Computed values

Crystal & Symmetry & Theory & Number of 5p electrons per indium atom in filled states & Occupied In 5p band centre relative to EF [eV] \\
\hline
TiCu9In2 & R-3m & r²SCAN & 2.6 & -3.84 \\